{"compound": "substitutional nitrogen impurity (N_O) in an amorphous oxide of In and Zn in the atomic ratio 1:3", "system": "O site whose first shell was Zn (1.93, 2.02, 2.03 Å) and In (2.11 Å), electron chemical potential at the CBM, atomic chemical potentials set by ½N2 and ½O2", "method": "HSE06 hybrid DFT", "remark": "a learned potential made the glass; not checked against measurements, and a related check on crystals missed; one site in one model", "formation energy in charge state +1 [eV]": 5.00, "formation energy in charge state -1 [eV]": 3.66}